DFT results

An O atom (bonded to 2 In and 2 Ga; 2.73 Å from the defect) at an O vacancy holding two H (charge +2; as one H on metal and a hydroxyl; the missing O was bonded to 2 In, 1 Ga and 1 Zn; nearest metals Zn at 1.8 Å, Ga at 1.9 Å, In at 2.8 Å, In at 2.8 Å and In at 3.2 Å) in amorphous In-Ga-Zn oxide (In:Ga:Zn = 3:2:1) was studied in r²SCAN (remark: not checked against measurements; a learned potential made the glass; without the cell's charged background, about 0.2 eV higher per unit of positive charge; with the core hole its sign may differ), where its initial-state O 1s core-level shift (CLS) from the mean O binding energy in the defect-free film equals 0.66 eV and its defect-induced initial-state shift in the O 1s binding energy of the same atom equals 0.28 eV.